First-principles data

Within r2SCAN+SOC, Sn replacing Ti (Sn_{Ti}) (5-fold site) in Ti4N3 (space group No. 65) (1/16 substitution) is found to have a near-Fermi-level density of states (DOS, window half-width ≈ 0.4 eV) of 0.499 states/eV per atom.
Within DFT (LDA), neutral Ni on the W site (Ni_{W}) in WRhPtNi (space group No. 119) (supercell of 32 atoms) is found to have a near-Fermi-level density of states (DOS, window half-width ≈ 0.4 eV) of 0.888 states/eV per atom.